Calculated properties

Hf0.77Zr0.09Si0.08Al0.06O1.38N0.39 glass | r²SCAN+rVV10 (remark: a learned potential made the glass) | mass density (ρ): 8.568 g/cm3 | Young's modulus E: 147 GPa | average coordination number of the cations: 5.90 | mean bond length: 2.091 angstrom | ΔE_f: -3.16 eV atom⁻¹